Computed values

formula, symmetry, system, method, remark, result
Zn5Hg3S4Se4, #6, "neutral selenium monovacancy (site 2 of 4), 32-atom supercell, elemental reference states", PET-OMAD-S+D3(BJ) (machine-learned potential), -, formation energy 1.75 eV
Ag2Mg5Ca, #71, -, DFT (PBEsol), -, V/N 22.6 Å³/atom
Sn4VSe10, #12, "freestanding sheet, layer number N = 1", rVV10, -, E_form -0.23 eV per atom
TaNb2MoS8, P-6m2, "neutral S vacancy (site 4 of 4), 48-atom cell", r²SCAN+D3(BJ), doubtful, DOS within ~0.4 eV of EF 0.297 states/eV per atom; spin polarisation near the Fermi level -33.55 %; total magnetic moment per cell 6.586 μ_B
Zn2HgS2Se (11-20) surface, #160, thickness t = 9.8 Å, HISS, -, electron affinity 3.84 eV
Ba2Se3S, P1, "neutral Ba vacancy (site 2 of 2), 36-atom cell, from the pure elements", r²SCAN+SOC, doubtful: it includes the strain energy of another functional's geometry, formation energy 6.86 eV
Ni2ZrMg (010) surface, #38, thickness t = 8.4 Å, SevenNet-0 (machine-learned potential), -, E_surf 1.62 J/m^2
Ga2In6TeSe7, #8, "freestanding sheet, number of layers: 2", r²SCAN+D4+SOC, doubtful, electron affinity 4.18 eV